Al2Ge2O7 (C2/c) was studied in r²SCAN, where its percent change in lattice parameter a per 1% change in volume equals 0.59, its percent change in lattice parameter b per 1% change in volume equals 0.21 and its linear strain along c (%) per 1% increase in volume equals 0.23.
Ba2SiSe4 (P2_1/m) (at 300 kelvin) was studied in r2SCAN+rVV10, where its ω at 50% κ_ph accumulation equals 29 1/cm and its ω at 90% κ_ph accumulation equals 106 1/cm.
Mg6Sn2Si (Immm) (at 600 kelvin) was studied in r²SCAN, where its a-axis lattice thermal conductivity equals 2.6 W/m·K, its phonon thermal conductivity along b equals 2.4 W/m·K and its κ_L along c equals 2.3 W/m·K.
La3WN5 (I4/mcm) was studied in r²SCAN (remark: has imaginary modes), where its most negative vibrational frequency of the lattice equals -152 1/cm and its maximum phonon wavenumber equals 952 1/cm.
Sr2FeN2 (C2/m) was studied in r2SCAN and HSE06, where its frequency of the strongest IR mode equals 545 1/cm, its integrated molar absorption coefficient of the strongest IR band equals 1377 km/mol, its sum of infrared (IR) band intensities equals 3702 km/mol and its highest LO frequency of the IR-active modes equals 674 1/cm.
Within r²SCAN, PbFCl-type NdSeF (at 600 kelvin) is found to have a grain-interior phonon thermal conductivity parallel to a at 100 nm grain size of 2.0 W/m·K, a phonon thermal conductivity in the b direction inside one 100 nm grain of 2.0 W/m·K and a lattice contribution to the thermal conductivity along c within one grain of size 100 nm of 1.6 W/m·K.
Within HSE06 + SOC, AgBiZnO4 (Imma) is found to have a carrier concentration n = p in the undoped material at 300 K of 3.8e+16 cm⁻³, a carrier concentration n = p in the undoped material at 600 K of 3.9e+18 cm⁻³ and a carrier concentration n = p in the undoped material at 900 K of 2.2e+19 cm⁻³.
Within r2SCAN + SOC, holes in LaSnF7 (P2_1/c) (remark: The holes are so heavy that they may hop rather than move in bands, which the calculation assumes) is found to have a Seebeck coefficient S at T = 300 K and doping concentration 1e+18 cm⁻³ of 754 uV/K, a Seebeck coefficient S at T = 300 K and doping concentration 1e+19 cm⁻³ of 556 uV/K, a Seebeck coefficient S at T = 300 K and doping concentration 1e+20 cm⁻³ of 357 uV/K and a Seebeck coefficient S at T = 300 K and doping concentration 1e+21 cm⁻³ of 150 uV/K.